DFT results

Within scalar-relativistic PBE0, an isolated He⁰–Te⁰ atom pair (lowest-energy electronic solution found, vs. two non-interacting atoms) (remark: not checked against measurements) is found to have an interaction energy at a separation of 1.4 Å of 4.098 eV, an interaction energy at a separation of 1.5 Å of 2.953 eV, an interaction energy at a separation of 1.6 Å of 2.261 eV, an interaction energy at a separation of 1.8 Å of 1.603 eV, an interaction energy at a separation of 2 Å of 1.120 eV and an interaction energy at a separation of 2.2 Å of 0.604 eV. Within scalar-relativistic CCSD(T), an isolated V⁰–Ir⁰ atom pair (lowest-energy electronic solution found, vs. two non-interacting atoms) (remark: not checked against measurements; lacks spin-orbit coupling, which matters here; less sure, as one determinant describes the pair poorly) is found to have an interaction energy at a separation of 1.8 Å of -3.419 eV. Within scalar-relativistic PBE0, an isolated pair of neutral Mn and Re atoms (lowest electronic state found, relative to the separate atoms) (remark: not checked against measurements; lacks spin-orbit coupling, which matters here) is found to have an interaction energy at a separation of 1 Å of 127.2 eV, an interaction energy at a separation of 1.1 Å of 74.50 eV, an interaction energy at a separation of 1.2 Å of 43.05 eV, an interaction energy at a separation of 1.3 Å of 24.41 eV, an interaction energy at a separation of 1.4 Å of 13.56 eV and an interaction energy at a separation of 1.5 Å of 7.408 eV. an isolated Mn⁰–Pd⁰ atom pair (lowest-energy electronic solution found, vs. two non-interacting atoms) was studied in scalar-relativistic Hartree-Fock (remark: not checked against measurements), where its interaction energy at a separation of 0.25 Å equals 11665.4 eV, its interaction energy at a separation of 0.3 Å equals 7499.4 eV, its interaction energy at a separation of 0.35 Å equals 5037.7 eV, its interaction energy at a separation of 0.4 Å equals 3508.5 eV, its interaction energy at a separation of 0.45 Å equals 2513.7 eV and its interaction energy at a separation of 0.5 Å equals 1852.0 eV. Within scalar-relativistic r2SCAN, an isolated F⁰–K⁰ atom pair (lowest-energy electronic solution found, vs. two non-interacting atoms) (remark: not checked against measurements) is found to have an interaction energy at a separation of 0.125 Å of 8771.6 eV, an interaction energy at a separation of 0.15 Å of 6457.7 eV, an interaction energy at a separation of 0.2 Å of 3788.3 eV, an interaction energy at a separation of 0.25 Å of 2377.1 eV, an interaction energy at a separation of 0.3 Å of 1580.3 eV and an interaction energy at a separation of 0.35 Å of 1107.7 eV. Within scalar-relativistic Hartree-Fock, an isolated Zn⁰–Br⁰ atom pair (lowest-energy electronic solution found, vs. two non-interacting atoms) (remark: not checked against measurements) is found to have an interaction energy at a separation of 2 Å of -0.778 eV and an interaction energy at a separation of 2.2 Å of -1.503 eV. an isolated pair of neutral Zr and Te atoms (lowest electronic state found, relative to the separate atoms) was studied in scalar-relativistic Hartree-Fock (remark: not checked against measurements), where its interaction energy at a separation of 0.8 Å equals 618.5 eV, its interaction energy at a separation of 0.9 Å equals 390.4 eV, its interaction energy at a separation of 1 Å equals 258.3 eV, its interaction energy at a separation of 1.1 Å equals 176.2 eV, its interaction energy at a separation of 1.2 Å equals 121.5 eV and its interaction energy at a separation of 1.3 Å equals 83.73 eV. an isolated Co⁰–Kr⁰ atom pair (lowest-energy electronic solution found, vs. two non-interacting atoms) was studied in scalar-relativistic r2SCAN (remark: not checked against measurements; r2SCAN's free Co atom has a configuration that isn't the lowest in CCSD(T)), where its interaction energy at a separation of 0.9 Å equals 175.9 eV, its interaction energy at a separation of 1 Å equals 108.0 eV, its interaction energy at a separation of 1.1 Å equals 67.99 eV, its interaction energy at a separation of 1.2 Å equals 43.61 eV, its interaction energy at a separation of 1.3 Å equals 28.30 eV and its interaction energy at a separation of 1.4 Å equals 18.18 eV. Within scalar-relativistic ωB97M-V, an isolated pair of neutral Ru and Lu atoms (lowest electronic state found, relative to the separate atoms) (remark: not checked against measurements) is found to have an interaction energy at a separation of 0.35 Å of 10418.1 eV, an interaction energy at a separation of 0.4 Å of 7118.4 eV, an interaction energy at a separation of 0.45 Å of 4972.9 eV, an interaction energy at a separation of 0.5 Å of 3483.7 eV, an interaction energy at a separation of 0.6 Å of 1825.1 eV and an interaction energy at a separation of 0.7 Å of 1029.8 eV. an isolated pair of neutral Sc and Au atoms (lowest electronic state found, relative to the separate atoms) was studied in scalar-relativistic LDA (remark: not checked against measurements), where its interaction energy at a separation of 0.7 Å equals 700.6 eV, its interaction energy at a separation of 0.8 Å equals 408.5 eV, its interaction energy at a separation of 0.9 Å equals 245.8 eV, its interaction energy at a separation of 1 Å equals 151.6 eV, its interaction energy at a separation of 1.1 Å equals 94.66 eV and its interaction energy at a separation of 1.2 Å equals 59.24 eV. an isolated pair of neutral He and Se atoms (lowest electronic state found, relative to the separate atoms) was studied in scalar-relativistic r2SCAN (remark: not checked against measurements), where its interaction energy at a separation of 0.3 Å equals 568.9 eV, its interaction energy at a separation of 0.35 Å equals 397.5 eV, its interaction energy at a separation of 0.4 Å equals 289.9 eV, its interaction energy at a separation of 0.45 Å equals 217.2 eV, its interaction energy at a separation of 0.5 Å equals 164.8 eV and its interaction energy at a separation of 0.6 Å equals 95.87 eV. an isolated pair of neutral H and Te atoms (lowest electronic state found, relative to the separate atoms) was studied in scalar-relativistic MP2 (remark: not checked against measurements), where its interaction energy at a separation of 0.05 Å equals 9689.3 eV, its interaction energy at a separation of 0.07 Å equals 6046.8 eV, its interaction energy at a separation of 0.1 Å equals 3509.1 eV, its interaction energy at a separation of 0.125 Å equals 2426.9 eV, its interaction energy at a separation of 0.15 Å equals 1772.1 eV and its interaction energy at a separation of 0.2 Å equals 1058.7 eV. Within scalar-relativistic MP2, an isolated pair of neutral Br and Ag atoms (lowest electronic state found, relative to the separate atoms) (remark: not checked against measurements) is found to have an interaction energy at a separation of 1.6 Å of 9.089 eV, an interaction energy at a separation of 1.8 Å of 1.416 eV, an interaction energy at a separation of 2 Å of -1.727 eV and an interaction energy at a separation of 2.2 Å of -2.821 eV. an isolated Sb⁰–Xe⁰ atom pair (lowest-energy electronic solution found, vs. two non-interacting atoms) was studied in scalar-relativistic r2SCAN (remark: not checked against measurements), where its interaction energy at a separation of 0.8 Å equals 790.0 eV, its interaction energy at a separation of 0.9 Å equals 506.2 eV, its interaction energy at a separation of 1 Å equals 327.1 eV, its interaction energy at a separation of 1.1 Å equals 216.4 eV, its interaction energy at a separation of 1.2 Å equals 147.2 eV and its interaction energy at a separation of 1.3 Å equals 102.5 eV. Within scalar-relativistic Hartree-Fock, an isolated N⁰–Mg⁰ atom pair (lowest-energy electronic solution found, vs. two non-interacting atoms) (remark: not checked against measurements) is found to have an interaction energy at a separation of 0.7 Å of 84.22 eV, an interaction energy at a separation of 0.8 Å of 54.80 eV, an interaction energy at a separation of 0.9 Å of 37.46 eV, an interaction energy at a separation of 1 Å of 26.22 eV, an interaction energy at a separation of 1.1 Å of 18.43 eV and an interaction energy at a separation of 1.2 Å of 13.01 eV. an isolated Se⁰–Pd⁰ atom pair (lowest-energy electronic solution found, vs. two non-interacting atoms) was studied in scalar-relativistic PBE0 (remark: not checked against measurements), where its interaction energy at a separation of 1.4 Å equals 23.80 eV, its interaction energy at a separation of 1.5 Å equals 13.63 eV, its interaction energy at a separation of 1.6 Å equals 7.150 eV, its interaction energy at a separation of 1.8 Å equals 0.481 eV and its interaction energy at a separation of 2 Å equals -1.917 eV. Within scalar-relativistic ωB97M-V, an isolated Tc⁰–Lu⁰ atom pair (lowest-energy electronic solution found, vs. two non-interacting atoms) (remark: not checked against measurements) is found to have an interaction energy at a separation of 1.4 Å of 25.54 eV, an interaction energy at a separation of 1.5 Å of 14.28 eV, an interaction energy at a separation of 1.6 Å of 7.601 eV, an interaction energy at a separation of 1.8 Å of 1.251 eV and an interaction energy at a separation of 2 Å of -1.261 eV. an isolated pair of neutral Mn atoms (lowest electronic state found, relative to the separate atoms) was studied in scalar-relativistic r2SCAN (remark: not checked against measurements), where its interaction energy at a separation of 1.1 Å equals 29.17 eV, its interaction energy at a separation of 1.2 Å equals 15.70 eV, its interaction energy at a separation of 1.3 Å equals 8.404 eV, its interaction energy at a separation of 1.4 Å equals 4.777 eV, its interaction energy at a separation of 1.5 Å equals 3.229 eV and its interaction energy at a separation of 1.6 Å equals 2.670 eV. an isolated pair of neutral P and Fe atoms (lowest electronic state found, relative to the separate atoms) was studied in scalar-relativistic LDA (remark: not checked against measurements), where its interaction energy at a separation of 1.1 Å equals 31.00 eV, its interaction energy at a separation of 1.2 Å equals 18.26 eV, its interaction energy at a separation of 1.3 Å equals 9.789 eV, its interaction energy at a separation of 1.4 Å equals 4.123 eV, its interaction energy at a separation of 1.5 Å equals 0.530 eV and its interaction energy at a separation of 1.6 Å equals -1.664 eV. an isolated V⁰–In⁰ atom pair (lowest-energy electronic solution found, vs. two non-interacting atoms) was studied in scalar-relativistic LDA (remark: not checked against measurements), where its interaction energy at a separation of 1.2 Å equals 64.76 eV, its interaction energy at a separation of 1.3 Å equals 42.37 eV, its interaction energy at a separation of 1.4 Å equals 27.62 eV, its interaction energy at a separation of 1.5 Å equals 17.93 eV, its interaction energy at a separation of 1.6 Å equals 11.51 eV and its interaction energy at a separation of 1.8 Å equals 4.025 eV. an isolated K⁰–Se⁰ atom pair (lowest-energy electronic solution found, vs. two non-interacting atoms) was studied in scalar-relativistic ωB97M-V (remark: not checked against measurements), where its interaction energy at a separation of 0.5 Å equals 1217.2 eV, its interaction energy at a separation of 0.6 Å equals 678.0 eV, its interaction energy at a separation of 0.7 Å equals 415.0 eV, its interaction energy at a separation of 0.8 Å equals 270.4 eV, its interaction energy at a separation of 0.9 Å equals 180.2 eV and its interaction energy at a separation of 1 Å equals 120.2 eV. an isolated Rb⁰–Cs⁰ atom pair (lowest-energy electronic solution found, vs. two non-interacting atoms) was studied in scalar-relativistic Hartree-Fock (remark: not checked against measurements), where its interaction energy at a separation of 3.75 Å equals 0.384 eV. an isolated pair of neutral O and Fe atoms (lowest electronic state found, relative to the separate atoms) was studied in scalar-relativistic PBE0 (remark: not checked against measurements), where its interaction energy at a separation of 0.4 Å equals 847.5 eV, its interaction energy at a separation of 0.45 Å equals 599.0 eV, its interaction energy at a separation of 0.5 Å equals 419.2 eV, its interaction energy at a separation of 0.6 Å equals 211.5 eV, its interaction energy at a separation of 0.7 Å equals 112.1 eV and its interaction energy at a separation of 0.8 Å equals 62.09 eV. Within scalar-relativistic ωB97M-V, an isolated pair of neutral H and Y atoms (lowest electronic state found, relative to the separate atoms) (remark: not checked against measurements) is found to have an interaction energy at a separation of 1.2 Å of 2.364 eV, an interaction energy at a separation of 1.3 Å of 0.476 eV, an interaction energy at a separation of 1.4 Å of -0.840 eV and an interaction energy at a separation of 1.5 Å of -1.740 eV.